- SiGe [Iba2]: r2SCAN meta-GGA ρ 4.274 g/cm^3, average nearest-neighbour interatomic distance 2.368 Å, unit-cell parameter a 6.786 Å, b-axis lattice constant 6.793 Å, c-axis lattice parameter 6.790 Å, mean nearest-neighbour (NN) distance of silicon for a coordination number of 4 2.412 Å
- Bi2Sb2Se3Te3, sheet: HSEsol (remark: doubtful) electron affinity (EA) 4.8 eV
- AlSe [C2/m], neutral Al vacancy, 36-atom cell, Se-rich: r²SCAN+D3(BJ) formation energy E<sub>f</sub> 1.2 eV
- moissanite-6H (silicon carbide), antimony dopant on a silicon site (site 2 of 3), 1/24 substitution: TASK calculated width of the largest electronic gap close to E<sub>F</sub> 2.373 eV, calculated HOMO-LUMO gap 0.000 eV [experiment: undoped SiC (6H, P63mc): band gap 2.9 eV (298 K)]
- Hg4ZnSe5 [R3m]: Stillinger-Weber (force field) softest optical mode frequency at q = 0 (negative if unstable) 24.99 cm^-1
- SnSi2CGe2 [P3m1], neutral Sn-on-Ge antisite (next to 4 Si), 24-atom cell, from the pure elements: DFT-LDA (remark: doubtful: it includes the strain energy of another functional's geometry) formation energy E<sub>f</sub> 0.7 eV
- Sn2AsI [R-3m], (11-20) surface, 6.4 Å film: DFT (PBE) average DOS within approximately ±0.2 eV of the Fermi level 0.353 states/eV per atom
- M'-YTaO4 [P2/c], (010) surface, 5.4 Å film: DFT (PBEsol) valence band maximum below the vacuum level 7.7 eV
- Si<sub>4</sub>Ge<sub>3</sub>C [P-43m], arsenic dopant on a germanium site, 1/24 substitution: GFN1-xTB (tight binding) average DOS within approximately ±0.4 eV of the Fermi level 0.134 states/eV per atom
- ZrVC2 [R-3m], (11-20) surface, 9.3 Å film: MACE-MPA-0 (machine-learned potential) specific surface energy 2.5 J m-2
- NaZnAs [P4/nmm], Pb substituting for Zn, 1 in 8: DFT (PBE) calculated HOMO-LUMO gap 0.000 eV
- CdCl2-type NiCl2 [R-3m], sheet, 4 layers: rev-vdW-DF2 energy of cleavage 0.2 J m-2